Q: What does DFT-LDA give for the (11-20) surface of Ca2Zn2S3Se (space group P3m1) (4.2 Å film)?
A: The electron affinity is 3.21 eV.

Q: What does PBE+D3(BJ) give for Cl_{Se} (site 1 of 2) in gamma-GaSe (space group R3m) (-1% (0001) epitaxial strain, dopant fraction 1/14)?
A: The energy of substitution is 0.85 eV.

Task: estimate the DFT (PBEsol) result for TiAl (space group Amm2).
Answer: average DOS within approximately ±0.4 eV of the Fermi level 0.930 states/eV per atom

Task: estimate the PBE+D3(BJ) result for an isolated sheet of 3R-MoSSe (thickness of 4 layers) (remark: doubtful).
Answer: E_vac − EF 3.58 eV

In experiments on VO2 (P21/c), the work function is 4.81 eV.
Task: estimate the DFT-LDA result for rutile VO2(100) surface (11.5 Å thick film).
Answer: E_vac − EF 6.05 eV

Task: estimate the DFT (PBEsol) result for Ga6As5N (space group P31m).
Answer: energy of mixing ΔE_mix (reference states: GaN and GaAs, both in space group P63mc) 78.65 meV/atom

Task: estimate the PBE+D4 result for chalcopyrite CuAlTe2(110) surface (8.5 Å thick film) (remark: doubtful: it includes the strain energy of another functional's geometry).
Answer: surface energy per unit area 0.55 J/m²

Task: estimate the DFT (PBEsol) result for SnSi2Ge3(11-20) surface (space group P3m1) (H-capped slab of thickness 8.1 Å).
Answer: ionization potential (IP) 4.51 eV

Task: estimate the PET-MAD-S 1.6 (machine-learned potential) result for the (11-20) surface of Y2ClF (space group R3m) (5.5 Å film).
Answer: surface energy per unit area 0.73 J/m²

Q: What does PBE+D3(BJ) give for Br_{S} (next to 3 Mo) in TaMoS4 (space group P-6m2) (1-in-16 replacement)?
A: The energy of substitution is 0.86 eV.

Q: What does SevenNet-l3i5 (machine-learned potential) give for ScHf5 (space group P-62m)?
A: The E_form is -0.03 eV atom⁻¹.

Task: estimate the r2SCAN meta-GGA result for La2CuAl7 (space group P4mm).
Answer: unit-cell parameter a 4.316 angstrom and c 10.93 angstrom

Task: estimate the DFT-LDA result for neutral P_{As} (next to 3 Al and 1 In) in InAl2As2P (space group P3m1) (supercell size: 54 atoms, reference: pure elements) (remark: doubtful: it includes the strain energy of another functional's geometry).
Answer: defect formation enthalpy ΔHf -0.07 eV

Task: estimate the PBE+D3(BJ) result for a sheet of α-MgCl2 (space group R-3m) (3 layers).
Answer: electron affinity 2.30 eV

Task: estimate the DFT (PBEsol) result for Al_{Zn} in MgZnSiO4 (space group I2_12_12_1) (1-in-4 replacement) (remark: doubtful).
Answer: total magnetization of the cell 0.281 Bohr magnetons and maximum site-projected spin moment 0.037 Bohr magnetons

Task: estimate the RPBE result for an isolated sheet of ZrTe2.
Answer: calculated energy band gap 0.00 eV

Q: What does MACE-MPA-0 (machine-learned potential) give for neutral O_{i} in ordered InSb0.75As0.25 (space group P-43m) (supercell size: 32 atoms, reference: pure elements) (remark: doubtful)?
A: The defect formation enthalpy ΔHf is -0.98 eV.

Q: What does DFT-LDA give for the (001) surface of MnP-type NiSi (space group Pnma) (8.3 Å film) (remark: doubtful: it includes the strain energy of another functional's geometry)?
A: The surface energy per unit area is 2.25 J/m².

Q: What does DFT (PBE) give for ordered NiSe0.5S0.5(11-20) surface (space group P-6m2) (3.6 Å thick film)?
A: The surface energy per unit area is 0.09 J/m².

Task: estimate the PET-OMat-S (machine-learned potential) result for an isolated sheet of Sn3S2Te4.
Answer: E_form -0.15 eV atom⁻¹

Task: estimate the DFT (PBEsol) result for In_{Sn} (site 2 of 2) in Ag5CuSn2 (space group Pm) (1-in-8 replacement).
Answer: average DOS within approximately ±0.4 eV of the Fermi level 0.262 states/eV per atom

Task: estimate the PBE0@PBE result for a sheet of SnGe3I8 (space group R-3m) (2 layers).
Answer: calculated energy band gap 3.23 eV

Q: What does DFT (PBEsol) give for cubic CsCdBr3?
A: The average electron effective mass is 0.14 m₀.

Q: What does PBE+D4 give for an isolated sheet of Bi2Sb2Se3Te3 (space group C2/m) (1 layer thick)?
A: The ionization potential (IP) is 5.24 eV.